compound; symmetry; case; functional; remark; result
intermetallic Cu₁₀Sn₃; P6₃/m; Ag_{Cu} center (site 1 of 4), 1 out of 20; HSE06; -; ΔE_sub 0.13 eV
intermetallic Ti₄Pd₄Zn; I4/mmm; (001) face, t_film = 3.8 Å; HSE06; -; D(E) averaged from about 0.2 eV below to about 0.2 eV above E_F 0.713 states/eV per atom
intermetallic Y₄Cd₄AlGa₃; Imm2; -; PBEsol; -; formation enthalpy -0.49 eV atom⁻¹
intermetallic TiRuCoAl; F4̄3m; (110) face, t_film = 10.4 Å; r2SCAN+rVV10; -; D(E) averaged from about 0.2 eV below to about 0.2 eV above E_F 0.507 states/eV per atom
TaO₂ (tantalum dioxide); P2₁/c; (001) face, t_film = 7.6 Å; HSE06; -; D(E) averaged from about 0.2 eV below to about 0.2 eV above E_F 0.260 states/eV per atom
intermetallic Ti₆Ir₇Al₁₆; Fm3̄m; Ga_{Al} center (13-fold site), 1 out of 16; SOGGA; -; ΔE_sub 0.49 eV
NaMg₂AlSe₄ (sodium magnesium aluminum selenide); I4̄2m; (100) face, t_film = 15.7 Å; r2SCAN; -; calculated electronic band gap 2.15 eV
LaAuPt2; Cmcm; -; PET-MAD-S 1.6 (machine-learned potential); -; "arithmetic mean of the Voigt and Reuss shear moduli 24.86 GPa; E_VRH 69.63 GPa; highest phonon frequency at q = 0 for the cell used in the calculation 145.8 cm-1; ν_H 0.401; polycrystalline longitudinal sound velocity 3.224 km s⁻¹; shear sound speed (polycrystalline) 1.314 km s⁻¹"
intermetallic La₂Cu₃Ga₆; P31m; Cu_{Ga}⁰ center (3-fold site), 33-atom host supercell, chemical potentials taken from the elemental phases; r2SCAN; -; formation energy E_f 1.01 eV
Hf₂MoPtSi₂ (hafnium molybdenum platinum silicide); Pmc2₁; Sn_{Si} center (site 1 of 2), 1 out of 8; mBEEF; -; D(E) averaged from about 0.4 eV below to about 0.4 eV above E_F 0.548 states/eV per atom
Zr₂IrPtSi₂ (zirconium iridium platinum silicide); Pmn2₁; -; HSE06; -; calculated electronic band gap 0.00 eV
La₂Ag₂O₅ (lanthanum silver oxide); C2/m; -; r2SCAN; -; D(E) averaged from about 0.2 eV below to about 0.2 eV above E_F 0.265 states/eV per atom
intermetallic Ba₃Pd₂Ag₇; R3̄m; -; AM05; doubtful: it includes the strain energy of another functional's geometry; formation enthalpy -0.23 eV atom⁻¹
CuB₂C₈N₈ (copper(II) tetracyanoborate); C2/m; isolated sheet, 2-layer; rVV10; -; ionization potential 9.11 eV
K₂CuIrH₆ (potassium copper iridium hydride); P3̄m1; v_{Ir}⁰ center, 60-atom host supercell, chemical potentials taken from the elemental phases; r2SCAN+D3(BJ)-ATM; doubtful: the cell's symmetry or starting geometry may have kept it from a lower structure; formation energy E_f 5.27 eV
intermetallic PtNiCuAl₃; P3m1; Cu_{Pt}⁰ center, 36-atom host supercell, chemical potentials taken from the elemental phases; r2SCAN+SOC; -; formation energy E_f 1.77 eV